Computed values

Compound & Symmetry & System & Method & Remark & Result & measured \\
\hline
hafnium tantalum carbide (Hf$_2$TaC$_3$) & C2/m & (100) slab, d$_{slab}$ = 6.8 Å & DFT (PBE) & - & E$_{vac}$ − E$_F$ 3.66 eV & - \\
zinc-blende ZnSe & F-43m & (110) surface, 17.9 Å film & Stillinger-Weber (force field) & - & surface energy 0.95 J/m² & surface energy 0.6 J/m² ((110) face, fracture energy, fracture experiments) \\
tantalum nitride (TaN) & - & film with its surfaces parallel to the (11-20) planes, thickness ≈ 7 Å, V substituted for the outermost Ta & RPBE & - & net magnetization 0.34 Bohr magnetons per atom & - \\
TiGeO$_4$ & P6$_3$mc & - & DFT (PBEsol) & - & maximum zone-centre vibrational frequency of the computational cell 1029 cm^-1 & - \\
hafnium molybdenum oxide (HfMoO$_5$) & Cm & (010) slab, d$_{slab}$ = 5.7 Å & r2SCAN meta-GGA & - & electron affinity (EA) 4.55 eV & - \\
SnSiO$_4$ & P2 & vanadium substituting for tin (site 2 of 2), 1-in-6 replacement & DFT (PBE) & - & lattice parameter a 5.842 Å; b 5.193 Å; unit-cell edge length c 9.360 Å; average bond length at the dopant site (4 nearest neighbors) 1.768 Å; per-atom volume change ΔV/V$_0$ -0.534 % & - \\
SnC$_3$Si$_{12}$ & I-4m2 & - & DFT (PBE) & - & DOS near E$_F$ (about ±0.4 eV) 0.208 states/eV per atom & - \\
magnesium zinc cadmium selenide (MgZnCd$_8$Se$_{10}$) & Pm & - & DFT (PBE) & - & avg. distance from Mg to its 4 NNs 2.633 Å; avg. distance from Zn to its 4 NNs 2.548 Å & - \\
Mg3CTe & Pm-3m & neutral C vacancy, 40-atom cell, from the pure elements & DFT (PBEsol) & - & ΔE$_f$ 1.35 eV & - \\
Cd$_5$SeTe$_4$(010) slab & R3m & d$_{slab}$ = 9.1 Å & SevenNet-l3i5 (machine-learned potential) & - & surface energy 0.18 J/m² & - \\
HfSnSe$_2$Te$_2$ & Pm & neutral tin on the tellurium site (Sn$_{Te}$) (next to 2 Hf and 1 Sn), 24-atom simulation cell & rev-vdW-DF2 & doubtful: the average over energy may be far from the value at the Fermi level itself, and can even change the other way & DOS near E$_F$ (about ±0.4 eV) 0.229 states/eV per atom & - \\
TiSeS & P-3m1 & neutral S vacancy, 24-atom cell, from the pure elements & PET-OMat-S (machine-learned potential) & doubtful: it includes the strain energy of another functional's geometry & ΔE$_f$ 2.21 eV & - \\